DFT results

* MgTeO4 (space group I-4, No. 82): HSE06+BSE lowest direct exciton binding energy 2.930 eV, E_opt (first bright exciton) 2.999 eV
* Cs2MgI4 (space group I4/mmm, No. 139): hybrid DFT (HSE06) atomic volume 47.1 A^3/atom
* MgTlO6Br (space group P312, No. 149), with the lattice vectors of MgTlO6I: MACE-MPA-0 (machine-learned potential) (remark: without LO-TO splitting) ω_max(Γ) 509 cm-1
* BaCaSe2 (space group P6_3/mmc, No. 194): hybrid DFT (HSE06) calculated E_g (direct) 3.351 eV